Computed values

When Rh2Si (Fm-3m, No. 225) (elements: metals) is calculated with r²SCAN, the energy of the cheapest swap of two unlike atoms is 3.35 eV.